Crystal  Space group  Case  Functional  Formation energy per atom [eV/atom]
HfMn$_2$Ga$_5$  No. 139  moments aligned ferromagnetically  r2SCAN meta-GGA  -0.33